## C$_8$H$_{14}$N$_4$NiO$_8$ (C2/c)
r2SCAN+rVV10 results
electrons per atom (filled shells, N 2p): 3.5
band centre from the valence band top (filled shells, N 2p): -5.38 eV
electrons per atom (filled shells, H 1s): 0.5
band centre from the valence band top (filled shells, H 1s): -7.24 eV

## Sc$_2$AgAuSn$_2$ (Pm)
r2SCAN meta-GGA results
electrons per atom (filled shells, Sn 5s): 1.5
band centre from the Fermi level (filled shells, Sn 5s): -7.84 eV
electrons per atom (filled shells, Sn 5p): 3.4
band centre from the Fermi level (filled shells, Sn 5p): -2.74 eV

## Th$_2$Ta$_6$O$_{19}$ (P6$_3$/mcm)
r2SCAN meta-GGA results
electrons per atom (filled shells, Th 6d): 1.3
band centre from the valence band top (filled shells, Th 6d): -2.95 eV
electrons per atom (filled shells, Th 5f): 0.7
band centre from the valence band top (filled shells, Th 5f): -1.66 eV
electrons per atom (filled shells, Ta 5d): 2.3
band centre from the valence band top (filled shells, Ta 5d): -3.64 eV

## VMoPd$_4$ (Pmmm)
r2SCAN meta-GGA results
electrons per atom (filled shells, V 3d): 3.8
band centre from the Fermi level (filled shells, V 3d): -1.73 eV
electrons per atom (filled shells, Mo 4d): 5.1
band centre from the Fermi level (filled shells, Mo 4d): -2.73 eV
electrons per atom (filled shells, Pd 4d): 9.2
band centre from the Fermi level (filled shells, Pd 4d): -3.48 eV

## Zr$_2$Fe$_2$Ga (P4/mbm)
r2SCAN meta-GGA results
electrons per atom (filled shells, Ga 4p): 2.6
band centre from the Fermi level (filled shells, Ga 4p): -2.63 eV

## La$_3$RhAl$_3$Ge$_2$ (P$\bar{6}$2m)
r2SCAN meta-GGA results
electrons per atom (filled shells, La 5d): 2.2
band centre from the Fermi level (filled shells, La 5d): -2.44 eV
electrons per atom (filled shells, La 4f): 0.2
band centre from the Fermi level (filled shells, La 4f): -1.87 eV
electrons per atom (filled shells, Rh 4d): 8.3
band centre from the Fermi level (filled shells, Rh 4d): -2.75 eV

## Rb$_3$Ca$_2$PbBr$_9$ (P$\bar{3}$m1)
r2SCAN+rVV10 results
electrons per atom (filled shells, Rb 4p): 6.0
band centre from the valence band top (filled shells, Rb 4p): -9.93 eV
electrons per atom (filled shells, Pb 6s): 2.0
band centre from the valence band top (filled shells, Pb 6s): -5.83 eV
electrons per atom (filled shells, Pb 6p): 1.4
electrons per atom (filled shells, Br 4p): 5.7

## La4Ir7Ge6 (Im-3m)
r2SCAN meta-GGA results
electrons per atom (filled shells, La 5d): 2.2
band centre from the Fermi level (filled shells, La 5d): -3.51 eV
electrons per atom (filled shells, La 4f): 0.3
band centre from the Fermi level (filled shells, La 4f): -2.34 eV
electrons per atom (filled shells, Ir 5d): 8.0
band centre from the Fermi level (filled shells, Ir 5d): -2.88 eV

## RbKMgH$_4$ (Cmcm)
r2SCAN meta-GGA results
electrons per atom (filled shells, Rb 4p): 6.0
band centre from the valence band top (filled shells, Rb 4p): -10.07 eV
electrons per atom (filled shells, K 3p): 6.0
band centre from the valence band top (filled shells, K 3p): -12.98 eV
electrons per atom (filled shells, H 1s): 1.6
band centre from the valence band top (filled shells, H 1s): -1.20 eV

## Mg$_5$NiAg (P4/mmm)
r2SCAN meta-GGA results
electrons per atom (filled shells, Ni 3d): 9.2
band centre from the Fermi level (filled shells, Ni 3d): -1.54 eV
electrons per atom (filled shells, Ag 4d): 9.9
band centre from the Fermi level (filled shells, Ag 4d): -5.24 eV

## Fe$_3$SnGe$_2$ (P6/mmm)
r2SCAN meta-GGA results
electrons per atom (filled shells, Fe 3d): 6.8
band centre from the Fermi level (filled shells, Fe 3d): -2.90 eV
electrons per atom (filled shells, Sn 5s): 1.5
band centre from the Fermi level (filled shells, Sn 5s): -8.14 eV
electrons per atom (filled shells, Sn 5p): 2.7
band centre from the Fermi level (filled shells, Sn 5p): -3.62 eV

## CuCr$_2$O$_4$H (P$\bar{6}$m2)
r2SCAN+U results
electrons per atom (filled shells, H 1s): 0.4
band centre from the valence band top (filled shells, H 1s): -8.09 eV

## SrCa2Cl6 (P-31m)
r2SCAN+rVV10 results
electrons per atom (filled shells, Cl 3p): 5.8
band centre from the valence band top (filled shells, Cl 3p): -1.09 eV

## CsNaMg2Sb2 (P4mm)
r2SCAN+rVV10 results
electrons per atom (filled shells, Cs 5p): 6.0
band centre from the valence band top (filled shells, Cs 5p): -9.26 eV
electrons per atom (filled shells, Sb 5s): 1.8
band centre from the valence band top (filled shells, Sb 5s): -8.42 eV
electrons per atom (filled shells, Sb 5p): 4.8
band centre from the valence band top (filled shells, Sb 5p): -1.49 eV

## La$_4$RuSn$_2$ (C2/m)
r2SCAN meta-GGA results
electrons per atom (filled shells, La 5d): 2.1
band centre from the Fermi level (filled shells, La 5d): -1.74 eV
electrons per atom (filled shells, La 4f): 0.2
band centre from the Fermi level (filled shells, La 4f): -1.45 eV
electrons per atom (filled shells, Ru 4d): 7.4
band centre from the Fermi level (filled shells, Ru 4d): -2.03 eV

## schafarzikite-type zinc antimonite
r2SCAN meta-GGA results
electrons per atom (filled shells, Zn 3d): 9.9
band centre from the valence band top (filled shells, Zn 3d): -4.22 eV
electrons per atom (filled shells, Sb 5s): 1.5
band centre from the valence band top (filled shells, Sb 5s): -6.11 eV
electrons per atom (filled shells, Sb 5p): 1.6
band centre from the valence band top (filled shells, Sb 5p): -3.37 eV

## TaCrB$_3$ (Cmcm)
r2SCAN meta-GGA results
electrons per atom (filled shells, Ta 5d): 3.9
band centre from the Fermi level (filled shells, Ta 5d): -4.83 eV
electrons per atom (filled shells, Cr 3d): 5.1
band centre from the Fermi level (filled shells, Cr 3d): -2.39 eV
electrons per atom (filled shells, B 2p): 2.5
band centre from the Fermi level (filled shells, B 2p): -5.81 eV

## C$_2$H$_{10}$Li$_2$N$_2$O$_8$S$_2$ (C2/c)
r2SCAN+rVV10 results
electrons per atom (filled shells, C 2p): 2.9
band centre from the valence band top (filled shells, C 2p): -4.71 eV
electrons per atom (filled shells, O 2p): 5.0
band centre from the valence band top (filled shells, O 2p): -2.50 eV
electrons per atom (filled shells, N 2p): 3.9
band centre from the valence band top (filled shells, N 2p): -6.75 eV

## indium(III) sulfide (Imm2)
r2SCAN+rVV10 results
electrons per atom (filled shells, In 5s): 0.9
band centre from the valence band top (filled shells, In 5s): -6.57 eV
electrons per atom (filled shells, In 5p): 1.5
electrons per atom (filled shells, S 3p): 4.6
band centre from the valence band top (filled shells, S 3p): -2.62 eV

## Ba$_{12}$IrAu$_6$ (R$\bar{3}$)
r2SCAN meta-GGA results
electrons per atom (filled shells, Ba 5p): 6.0
band centre from the Fermi level (filled shells, Ba 5p): -14.51 eV
electrons per atom (filled shells, Ir 5d): 8.9
band centre from the Fermi level (filled shells, Ir 5d): -2.23 eV
electrons per atom (filled shells, Au 5d): 9.8
band centre from the Fermi level (filled shells, Au 5d): -4.81 eV

## NpO(SO$_4$) (C2/c)
r2SCAN+U results
electrons per atom (filled shells, O 2p): 4.7
band centre from the valence band top (filled shells, O 2p): -4.00 eV

## La$_2$ScPd$_3$Al$_4$ (P$\bar{4}$m2)
r2SCAN meta-GGA results
electrons per atom (filled shells, Pd 4d): 9.3
band centre from the Fermi level (filled shells, Pd 4d): -3.50 eV
electrons per atom (filled shells, Al 3p): 2.2
band centre from the Fermi level (filled shells, Al 3p): -2.25 eV

## YPd$_2$ (P6/mmm)
r2SCAN meta-GGA results
electrons per atom (filled shells, Y 4d): 1.8
band centre from the Fermi level (filled shells, Y 4d): -2.67 eV
electrons per atom (filled shells, Pd 4d): 9.4
band centre from the Fermi level (filled shells, Pd 4d): -2.96 eV

## WMo3 (Fm-3m)
r2SCAN meta-GGA results
electrons per atom (filled shells, W 5d): 4.8
band centre from the Fermi level (filled shells, W 5d): -3.05 eV
electrons per atom (filled shells, Mo 4d): 5.2
band centre from the Fermi level (filled shells, Mo 4d): -3.02 eV

## La$_6$Ga$_{11}$NbO$_{28}$ (C2)
r2SCAN meta-GGA results
electrons per atom (filled shells, Ga 4p): 0.8
band centre from the valence band top (filled shells, Ga 4p): -2.96 eV
electrons per atom (filled shells, Nb 4d): 2.5
band centre from the valence band top (filled shells, Nb 4d): -3.71 eV
electrons per atom (filled shells, O 2p): 4.9
band centre from the valence band top (filled shells, O 2p): -1.83 eV

## EuHI (P4/nmm)
r2SCAN+rVV10 results
electrons per atom (filled shells, Eu 5d): 1.4
electrons per atom (filled shells, Eu 4f): 7.0
band centre from the valence band top (filled shells, Eu 4f): -0.14 eV
electrons per atom (filled shells, H 1s): 1.2
band centre from the valence band top (filled shells, H 1s): -4.20 eV
electrons per atom (filled shells, I 5p): 5.2

## ZnCrTeO$_6$ (P$\bar{3}$1c)
r2SCAN meta-GGA results
electrons per atom (filled shells, Te 5p): 1.2
band centre from the valence band top (filled shells, Te 5p): -6.30 eV
electrons per atom (filled shells, O 2p): 5.0
band centre from the valence band top (filled shells, O 2p): -3.54 eV

## Y4GaSeS2 (P2/m)
r2SCAN meta-GGA results
electrons per atom (filled shells, Y 4d): 2.1
electrons per atom (filled shells, Ga 4s): 1.2
band centre from the Fermi level (filled shells, Ga 4s): -6.20 eV
electrons per atom (filled shells, Ga 4p): 2.5
band centre from the Fermi level (filled shells, Ga 4p): -1.32 eV
electrons per atom (filled shells, Se 4p): 4.6

## NaTlRaO$_3$ (C2/c)
r2SCAN meta-GGA results
electrons per atom (filled shells, Tl 6s): 0.9
band centre from the valence band top (filled shells, Tl 6s): -5.01 eV
electrons per atom (filled shells, Tl 6p): 0.9
band centre from the valence band top (filled shells, Tl 6p): -2.41 eV
electrons per atom (filled shells, O 2p): 5.1
band centre from the valence band top (filled shells, O 2p): -1.31 eV

## Tl$_2$TcBr$_4$Cl$_2$ (C2/m)
r2SCAN+rVV10 results
electrons per atom (filled shells, Tl 6s): 2.0
band centre from the valence band top (filled shells, Tl 6s): -3.34 eV
electrons per atom (filled shells, Tl 6p): 0.8
electrons per atom (filled shells, Tc 4d): 5.2
band centre from the valence band top (filled shells, Tc 4d): -2.77 eV
electrons per atom (filled shells, Br 4p): 5.3

## C$_6$H$_4$BrNO$_2$Pb (C2/c)
r2SCAN+rVV10 results
electrons per atom (filled shells, Br 4p): 5.5
band centre from the valence band top (filled shells, Br 4p): -1.07 eV

## SrMg$_5$Sb$_4$ (P$\bar{3}$m1)
r2SCAN+rVV10 results
electrons per atom (filled shells, Sb 5s): 1.8
band centre from the valence band top (filled shells, Sb 5s): -9.10 eV
electrons per atom (filled shells, Sb 5p): 5.0
band centre from the valence band top (filled shells, Sb 5p): -2.15 eV